Within hybrid DFT (HSE06), the (010) face of Cu2Ni3Sn2 in Cm (t_film = 5.8 Å) (remark: doubtful: it includes the strain energy of another functional's geometry) is found to have a surface formation energy of 1.06 J/m^2.